Calculated properties

* ZrTi2Se6 in P-31m: LDA density of states within about 0.2 eV of the Fermi level 0.277 states/eV per atom
* ferroelectric lithium niobate in R3c, No. 161, [0001], [11-20] shear strain component = +6.75%: r²SCAN-L calculated band gap 3.6 eV; vs lab value: unstrained LiNbO3 (R3c): band gap 4.0 eV (approximate)
* PbHg2SSe2 in Cmc21: HSE12s calculated smallest direct gap 2.131 eV, hole mass (harmonic mean over directions) 0.776 m_e
* PdZrF6 in R-3, No. 148, at 6 gigapascals: TM density of states within about 0.2 eV of the Fermi level 1.090 states/eV per atom
* C9H9ClN2O2 in P-1, No. 2, (001) biaxial strain, ε = +2.4%: rVV10 hole mass (harmonic mean over directions) 2.791 m_e, energy relative to the unstrained cell 0.592 meV/atom, mean in-plane stress, positive in tension 0.411 GPa
* NbCo2 in P63/mmc, No. 194, uniaxially strained by -1.5% along [0001]: PBEsol+SOC net moment 0.3 μB/atom
* NbWRu2Co2 in Imm2: r2SCAN net moment 0.7 μB/atom
* MnFe2CoNi in Fmm2, No. 42, uniaxially strained by -1% along [010]: HSE12s net moment 2.5 μB/atom